hybrid DFT (HSE06) predicts that the S_N–Ge_Al complex in AlN (charge +1, spin 1/2, about Cs symmetry, nucleus: S with 3 Al at 2.23 to 2.27 Å and 1 Ge at 2.34 Å, part of the defect, 2.34 Å from the atom with the most spin) (remark: this charge is never the stable one; the isotropic part lacks core polarization) has a smallest-magnitude principal component of A(³³S) of -0.26 MHz, a ³³S principal hyperfine coupling constant of intermediate magnitude of -0.34 MHz and a ³³S HFC tensor principal component (largest in magnitude) of -1.27 MHz.